Computed values

1. PdInSn (space group R3m): DFT-r2SCAN near-Fermi-level density of states (DOS, window half-width ≈ 0.2 eV) 0.410 states/eV per atom, ⟨vF⟩ 7.974 10⁵ m/s